binary-encounter-Bethe (BEB) theory on G0W0 levels//ωB97X-D3(BJ) predicts that gaseous PtCp(OH) (name: (cyclopentadienyl)(hydroxo)platinum) (remark: not checked against measurements) has a peak total electron-impact ionization cross section of 21.4 Å² and an electron energy at the peak of the ionization cross section of 74 eV.

r²SCAN on r²SCAN+rVV10 geometries predicts that a surface Hf atom (bonded to 5 O and N, and to O of the adsorbate; 1.2 Å below the adsorbate-free surface's top heavy atom) beside intact adsorbed CO2 on aminated m-HfO₂(001) surface with bridging NH₂ and bridging OH coverages of 3.8 and 3.8 nm⁻², respectively (adsorbed at an areal density of 0.95/nm²) (remark: the surface is metastable, as it has a lower form; at best metastable, as a reacted form is lower) has a Bader charge of Hf (ground state) of 2.63 e and a Bader charge of Hf (with the core hole, counting its charge) of 2.75 e.